DFT results

LDA on r2SCAN+rVV10 geometries gives a freestanding HfO2 membrane with (-101) faces and 8 cation layers, derived from the monoclinic P21/c polymorph (with 1 × (O replaced by 2 Cl) on each face per 35 Å² cell) (remark: not checked against measurements) a surface energy (mean of both faces, relative to the crystal and free HCl and H2O at 0 K) of 0.67 J m-2, an excess energy over the bulk monoclinic (P21/c) polymorph and free HCl and H2O molecules at 0 K of 180.9 meV per cation, a total-energy change per oxygen atom of the bare film replaced by 2 Cl, with uptake of HCl and release of H2O (exothermic if negative) of -2.262 eV and an unsigned vacuum potential jump ΔV_vac between opposite faces of 0.00 eV. HSE06 on r2SCAN+rVV10 geometries gives an unsupported (100) nanosheet comprising 6 cationic layers of orthorhombic Pca21-ZrO2 (polar axis c, with 1 NH3 taken up on each face per 26 Å² cell) (remark: not checked against measurements) a surface energy (mean of both faces, relative to the crystal and free NH3 at 0 K) of 0.81 J m-2, an E_form from bulk monoclinic P21/c and free molecular NH3 at 0 K of 280.5 meV per cation, a polymorph energy of the bulk from which the slab was cut, measured from the monoclinic (P21/c) bulk of 62.7 meV per cation and a mean NH3 uptake energy per molecule, relative to the adsorbate-free film (negative if downhill) of -0.899 eV. r2SCAN+rVV10 gives an unsupported 5-cation-layer Hf0.5Zr0.5O2 (100) slab cleaved from the centrosymmetric orthorhombic Pbcn phase (indexed on a 4.9 × 5.7 × 5.2 Å cell, Hf and Zr in alternate planes, bare) (remark: not checked against measurements) a surface energy (mean of both faces) of 2.26 J m-2, an energy difference E − Em (m: bulk monoclinic P21/c phase) of 967.5 meV per cation, a polymorph energy of the bulk from which the slab was cut, measured from the monoclinic (P21/c) bulk of 131.9 meV per cation and an unsigned vacuum potential jump ΔV_vac between opposite faces of 0.00 eV.